| formula | symmetry | system | theory | remark | γ_surf [J m⁻²] | experimental value |
|---|---|---|---|---|---|---|
| InAlN2 | P3m1 | (11-20) surface, 10.0 Å film | PET-MAD-S 1.6 (machine-learned potential) | - | 1.5 | - |
| double perovskite InNaCs2Cl6(110) | - | 14.8 Å slab | PBEsol | - | 0.2 | - |
| orthorhombic NiTiGe(100) | No. 62 | 6.1 Å slab | PBE | doubtful: it includes the strain energy of another functional's geometry | 2.3 | - |
| CrB-type CaSi(001) | - | 3.9 Å slab | PBEsol | - | 1.0 | - |
| NbP | I41md | (110) surface, 12.9 Å film | WC | doubtful: it includes the strain energy of another functional's geometry | 2.5 | - |
| orthorhombic HfSiO4(010) | No. 65 | 13.0 Å slab | PBEsol | - | 1.3 | - |
| monoclinic SiC(100) | No. 12 | 19.9 Å slab | LDA | doubtful: it includes the strain energy of another functional's geometry | 1.6 | SiC (phase not stated): mean surface energy = 2.8 J/m² (ceramic) |
| monoclinic RhMnP4(110) | No. 10 | 7.3 Å slab | PBE+rVV10L | doubtful: it includes the strain energy of another functional's geometry | 1.6 | - |
| PtGe2 | Pnnm | (001) surface, 11.7 Å film | PBEsol | - | 1.2 | - |
| AlB2-type YB2(11-20) | No. 191 | 11.5 Å slab | r2SCAN+rVV10 | doubtful: it includes the strain energy of another functional's geometry | 2.3 | - |
| trigonal HgCdS2(11-20) | No. 156 | 6.3 Å slab | RPBE | doubtful: it includes the strain energy of another functional's geometry | 0.2 | - |
| monoclinic Sn2Sb2Se5(010) | No. 8 | 11.8 Å slab | r2SCAN | doubtful: it includes the strain energy of another functional's geometry | 0.1 | - |